{"compound": "β-gallium(III) oxide", "space_group": "C2/m", "system": "Li atom occupying a Ga lattice site complexed with a Ti atom occupying a Ga lattice site, charge +2, spin 3/2, on the Ga site with 4 O at a mean 1.84 Å and the Ga site with 6 O at a mean 2.00 Å, about Cs symmetry, nucleus: Ga with 6 O at 1.93 to 2.06 Å, 4.4 Å from the atom with the most spin, mean of 2 alike", "method": "PBEsol on HSE06 geometries", "remark": "the ground state is unsure; the isotropic part lacks core polarization", "isotropic hf interaction constant a of ⁶⁹Ga [MHz]": -19.4, "anisotropic part (A∥ − a_iso)/2 of the ⁶⁹Ga hyperfine interaction [MHz]": -0.19}
{"compound": "wurtzite GaN", "space_group": "P63mc", "system": "P on N's site next to P on N's site, charge +1, spin 1/2, about Cs symmetry, nucleus: Ga with 3 N at 1.92 to 1.93 Å and 1 P at 2.23 Å, 2.23 Å from the atom with the most spin, mean of 2 alike", "method": "PBEsol on HSE06 geometries", "remark": "this charge is never the stable one; the isotropic part lacks core polarization", "isotropic hf interaction constant a of ⁶⁹Ga [MHz]": -20.6, "anisotropic part (A∥ − a_iso)/2 of the ⁶⁹Ga hyperfine interaction [MHz]": -1.13}
{"compound": "gallium(III) phosphide", "system": "N atom occupying a P lattice site complexed with a Si atom occupying a Ga lattice site, charge 0, spin 1/2, about Cs symmetry, nucleus: Ga with 4 P at 2.35 to 2.41 Å, 4.07 Å from the atom with the most spin, mean of 2 alike", "method": "DD-PBE0 on HSE06 geometries", "remark": "probably depends on the cell's size; the isotropic part lacks core polarization", "isotropic hf interaction constant a of ⁶⁹Ga [MHz]": 191, "anisotropic part (A∥ − a_iso)/2 of the ⁶⁹Ga hyperfine interaction [MHz]": 4.50}